First-principles data

K₂NaGaP₂ [Ibam] / derived from our DFT code (r²SCAN) and from the RPA on formation and cohesion (on r²SCAN's orbitals) / excess of the RPA's formation energy over the functional's 0.013 eV per atom
alpha-Ga₄GeO₈ / derived from our DFT code (r²SCAN) and from the RPA on formation and cohesion (on r²SCAN's orbitals) / excess of the RPA's formation energy over the functional's -0.06 eV per atom
SrNb₄O₆ [P4/mmm] / derived from our DFT code (r²SCAN) and from the RPA on formation and cohesion (on r²SCAN's orbitals) / excess of the RPA's formation energy over the functional's 0.066 eV per atom
SnGe₇ [P4̄3m] / derived from VASP (r²SCAN) and from the RPA on formation and cohesion (on r²SCAN's orbitals) / excess of the RPA's formation energy over the functional's -0.001 eV per atom
Y₆MoO₁₂ [R3̄] / derived from our DFT code (r²SCAN) and from the RPA on formation and cohesion (on r²SCAN's orbitals) / excess of the RPA's formation energy over the functional's 0.009 eV per atom
Ti6PdIn [Pm-3] / derived from VASP (r²SCAN) and from the RPA on formation and cohesion (on r²SCAN's orbitals) / excess of the RPA's formation energy over the functional's 0.046 eV per atom
PdSn [Pnma] / derived from VASP (r²SCAN) and from the RPA on formation and cohesion (on r²SCAN's orbitals) / excess of the RPA's formation energy over the functional's -0.107 eV per atom
Li2Sr3Sc2O5S2 [I4/mmm] / derived from our DFT code (r²SCAN) and from the RPA on formation and cohesion (on r²SCAN's orbitals) / excess of the RPA's formation energy over the functional's -0.02 eV per atom
Ta₂VRu [Fm3̄m] / derived from VASP (r²SCAN) and from the RPA on formation and cohesion (on r²SCAN's orbitals) / excess of the RPA's formation energy over the functional's 0.07 eV per atom
PtIn6Ga2O8 [Fm-3m] / derived from our DFT code (r²SCAN) and from the RPA on formation and cohesion (on r²SCAN's orbitals) / excess of the RPA's formation energy over the functional's -0.01 eV per atom
La2Ni [C2/m] / derived from VASP (r²SCAN) and from the RPA on formation and cohesion (on r²SCAN's orbitals) / excess of the RPA's formation energy over the functional's 0.054 eV per atom
rock-salt TiN [Fm3̄m] / derived from VASP (r²SCAN) and from the RPA on formation and cohesion (on r²SCAN's orbitals) / excess of the RPA's formation energy over the functional's 0.191 eV per atom
AlB₂ [P6/mmm] / derived from ABINIT (r²SCAN) and from the RPA on formation and cohesion (on r²SCAN's orbitals) / excess of the RPA's formation energy over the functional's -0.014 eV per atom
Ca2Ga7Ge [P-4m2] / derived from our DFT code (r²SCAN) and from the RPA on formation and cohesion (on r²SCAN's orbitals) / excess of the RPA's formation energy over the functional's 0.05 eV per atom
SrPt4Ge2 [P42/mnm] / derived from our DFT code (r²SCAN) and from the RPA on formation and cohesion (on r²SCAN's orbitals) / excess of the RPA's formation energy over the functional's 0.034 eV per atom